When SnGeF6 [C2/m] is calculated with DFT (r2SCAN), the elastic constant C46 is -12.7 GPa. When MgZn2S3 [Cmc21] is calculated with r2SCAN + SOC, the band gap Eg including spin-orbit coupling (r2SCAN) is 3.23 eV. We ran r2SCAN+rVV10 shifted to the HSE06 gap on ScTaS4 [C2/m] and found that its computed absorption onset energy minus bandgap is 0.03 eV, its direct absorption onset at α = 10 μm⁻¹ is 2.05 eV, its α_direct at λ = 589 nm is 16 per μm and its η_max of an ideal 0.5 μm thick solar cell (direct transitions only) is 20.3 %. When AgZn2Al [Pmmm] is calculated with DFT (r2SCAN), the ρλ product along the least favorable axis is 12.8 ×10⁻¹⁶ Ω m². When Y3Mg3AgGa2 [P-62m] is calculated with DFT (r2SCAN), the Re εr at 633 nm wavelength is -2.5 and the absorptive part ε2 of the complex permittivity for 633 nm light is 22. We ran DFT (r2SCAN) on La6ScZn5 [Cmmm] and found that its formation energy is -0.24 eV atom⁻¹. When Rb2CaPuO6 [Fm-3m] is calculated with r2SCAN shifted to the HSE06 gap, the α_direct at λ = 589 nm is 0.00 per μm and the η_max of an ideal 0.5 μm thick solar cell (direct transitions only) is 4.0 %. When (NH4)2MnCl6 [I4/m] is calculated with r2SCAN+U+rVV10, the electron eff. mass (ab plane) is 0.98 m₀ and the effective mass of electrons along the crystallographic c axis is 3.8 m₀. When LiCa2AuN2 [P42/mnm] is calculated with hybrid DFT (HSE06), the computed bandgap is 1.75 eV. We ran DFT (r2SCAN) on Sc2Rh5InB2 [P4/mbm] and found that its density of states at the Fermi level is 0.25 per eV per atom. We ran r2SCAN+rVV10 on Ag2AuIrCl8 [P-1] and found that its formation energy is -0.63 eV atom⁻¹. We ran DFT (r2SCAN) on MnSn [P6/mmm] and found that its Re εr at 633 nm wavelength is -0.87 and its absorptive part ε2 of the complex permittivity for 633 nm light is 21. When Ti3ZnN [Cmcm] is calculated with DFT (r2SCAN), the N quadrupolar coupling constant CQ (absolute value) is 0.168 MHz and the highest ν_NQR(N) is 0.161 MHz. We ran r2SCAN+rVV10 shifted to the HSE06 gap on C17H16O4S [Cc] and found that its direct absorption onset at α = 1 μm⁻¹ is 4.44 eV, its computed absorption onset energy minus bandgap is 0.01 eV, its direct absorption onset at α = 10 μm⁻¹ is 4.62 eV, its α_direct at λ = 589 nm is 0.00 per μm and its η_max of an ideal 0.5 μm thick solar cell (direct transitions only) is 0.0 %. When Dy2NiSn6 [Cmmm] is calculated with DFT (r2SCAN), the absorption cross section per unit volume of a small sphere in water from 400 to 700 nm is 13 μm²/μm³ and the absorption cross section per unit volume of a small sphere in water from 700 to 1350 nm is 4.3 μm²/μm³. When La2NiGa12 [P4/nbm] is calculated with DFT (r2SCAN), the per-atom electron population of the occupied La(5d) states is 2.2, the occupied La 5d band centre relative to EF is -2.77 eV, the per-atom electron population of the occupied La(4f) states is 0.2, the occupied La 4f band centre relative to EF is -1.65 eV, the per-atom electron population of the occupied Ni(3d) states is 8.9 and the occupied Ni 3d band centre relative to EF is -2.26 eV. When Mg3ZnV8O16 [C2] is calculated with r2SCAN+U, the zz component of the Zn electric-field-gradient tensor in its principal axis system is -0.20 ×10²¹ V/m², the asymmetry parameter η of the Zn EFG tensor is 0.99, the Zn quadrupolar coupling constant CQ (absolute value) is 0.595 MHz and the highest ν_NQR(Zn) is 0.158 MHz. When LiGa4I5 [I4] is calculated with r2SCAN+rVV10, the average Bader volume of Li is 4.5 Å3, the average Bader volume of Ga is 24.2 Å3 and the average Bader volume of I is 45.8 Å3. When Y4PdSeS2 [P2/m] is calculated with DFT (r2SCAN), the average Bader volume of Y is 15.6 Å3, the average Bader volume of Pd is 32.3 Å3, the average Bader volume of Se is 30.8 Å3 and the average Bader volume of S is 27.7 Å3. We ran DFT (r2SCAN) on Ag5Au6Sn [Immm] and found that its absorption cross section per unit volume of a small sphere in water from 400 to 700 nm is 27 μm²/μm³ and its absorption cross section per unit volume of a small sphere in water from 700 to 1350 nm is 1.7 μm²/μm³. We ran DFT (r2SCAN) on Gd4Ni6Al23 [C2/m] and found that its bulk modulus K is 105 GPa. When Hf3PdPt2ZnIn2 [Amm2] is calculated with DFT (r2SCAN), the elastic constant C11 is 197 GPa, the elastic constant C12 is 106 GPa, the elastic constant C13 is 121 GPa, the elastic constant C22 is 251 GPa, the elastic constant C23 is 114 GPa and the elastic constant C33 is 256 GPa. We ran DFT (r2SCAN) on NiPdAs [P4/nmm] and found that its closest Ni–As contact distance is 2.37 Å and its closest Pd–As contact distance is 2.45 Å. When CaAl3 [P63/mmc] is calculated with DFT (r2SCAN), the ε2^inter(0.5 eV) is 154, the ε2^inter(0.75 eV) is 76, the ε2^inter(1 eV) is 55, the ε2^inter(1.25 eV) is 36, the ε2^inter(1.5 eV) is 28 and the ε2^inter(2 eV) is 23.